Calculated properties

YHfZn4 (P4/mmm); DFT-PBEsol (remark: without LO-TO splitting); ω_max(Γ): 190 cm^-1
NiPt2YB (P4/mmm); DFT-PBEsol (remark: without LO-TO splitting); ω_max(Γ): 519 cm^-1
Li3AgBr3I (Cm); PET-OMat-S (machine-learned potential) (remark: without LO-TO splitting); ω_max(Γ): 320 cm^-1
GaCaBa (P4/nmm); DFT-PBEsol (remark: without LO-TO splitting); ω_max(Γ): 179 cm^-1